| Crystal | Symmetry | Case | Method | Remark | Result | observed |
|---|---|---|---|---|---|---|
| Co₂OS | #187 | 10 GPa | DFT-PBEsol | - | ⟨vF⟩ 2.002 10⁵ m/s | - |
| Al₄AsPSb₂ | #6 | 4.5 GPa | DFT-PBE | - | calculated bandgap energy 0.51 eV | - |
| ferroelectric LiNbO₃ | - | uniaxial [11̄00] strain of -2% | DFT-PBEsol | - | low-frequency dielectric constant 36.9 | unstrained LiNbO3 (R3c): static permittivity 28 (single crystal, 298 K, component along modulating field) |
| FeCo₂Ni | #12 | uniaxial [010] strain of +1.5% | EAM (force field) | - | V/N 11.2 Å^3/atom | - |
| H2SeO3 | P1 | - | r2SCAN+D3(BJ) | - | conduction-band effective mass 1.16 m0 | - |
| wurtzite AlN | #186 | -1.6% biaxial strain parallel to (0001) | PBEsol+D3(BJ) | - | elastic strain energy 7.960 meV per atom; half-trace of the in-plane stress tensor (compression negative) -7.867 GPa | - |
| Ge2SSe | P21/m | -0.8% uniaxial strain along [100] | PW91 | - | hole conductivity effective mass (directional harmonic mean) 0.449 m0 | - |
| ZrSi2O6 | C222 | -1% uniaxial strain along [100] | DFT-PBE | - | a-axis lattice constant 5.159 Å; unit-cell edge length b 9.990 Å; lattice constant c 6.074 Å; crystallographic density Dx 2.582 g/cm^3; mean nearest-neighbour distance 1.665 Å; d_min(O–first shell) 1.624 Å | - |
| V2MoRu | Fm-3m | at 3 GPa | DFT-r2SCAN | without LO-TO splitting | highest optical phonon frequency at Γ 260 cm^-1 | - |
| InGaAl2S6 | P-3m1 | - | MACE-MPA-0 (machine-learned potential) | - | frequency of the lowest Γ-point optical mode (negative values denote imaginary frequencies) -59.45 cm^-1 | - |
| SnGe3 | P3m1 | +1.6% biaxial strain in the (0001) plane | PBEsol+SOC | - | V/N 26.6 Å^3/atom | - |
| Al₂NP | #160 | uniaxial ε_[11̄00] = +1.6%, ε⊥ = 0 | PET-OMat-S (machine-learned potential) | - | elastic strain energy 2.288 meV per atom; longitudinal stress in uniaxial tension (+) or compression (−) 2.868 GPa | - |
| In₂Ga₃Sc₃N₈ | #6 | - | PET-OMAD-S (machine-learned potential) | - | frequency of the lowest Γ-point optical mode (negative values denote imaginary frequencies) 80.15 cm^-1 | - |
| MnTa2O6 | P42/mnm | - | PBE+U | - | E_form -3.10 eV per atom | - |
| MoReSn₂S₈ | #156 | - | rev-vdW-DF2 | - | E_form -0.39 eV per atom | - |
| ScMnB₂ | #194 | - | DFT-PBE | - | E_form -0.43 eV per atom | - |
| Hg₂SeS | #115 | - | DFT (LDA) | - | frequency of the lowest Γ-point optical mode (negative values denote imaginary frequencies) 20.15 cm^-1 | - |
| WNi | #123 | -3.6% biaxial strain parallel to (001) | PET-OMat-S (machine-learned potential) | - | frequency of the lowest Γ-point optical mode (negative values denote imaginary frequencies) 160.6 cm^-1 | - |
| VMo₃N₄ | #164 | +1% biaxial strain parallel to (0001) | DFT-PBEsol | - | V/N 9.6 Å^3/atom | - |
| TiSO₅ | #62 | [100], [001] shear strain component = +3% | DFT-PBE | - | elastic strain energy 1.177 meV per atom; shearing stress (τ) 0.960 GPa | - |
| Ba₂PbTiO₆ | #25 | - | DFT-r2SCAN | - | a-axis lattice constant 4.154 Å; unit-cell edge length b 8.220 Å; lattice constant c 4.241 Å; crystallographic density Dx 7.175 g/cm^3; mean nearest-neighbour distance 2.152 Å; d_min(Pb–first shell) 2.077 Å | - |
| BaMgC2O6 | R-3m | +1.5% biaxial strain in the (10-10) plane | DFT-PBE | - | conduction-band effective mass 0.96 m0 | - |
| SrReO3 | P63mc | - | DFT-PBEsol | - | a-axis lattice constant 5.543 Å; lattice constant c 5.359 Å; crystallographic density Dx 7.495 g/cm^3; mean nearest-neighbour distance 2.104 Å | - |
| GeP | - | nanosheet, +0.5% in-plane biaxial strain | DFT-r2SCAN | - | ionisation energy 5.89 eV | - |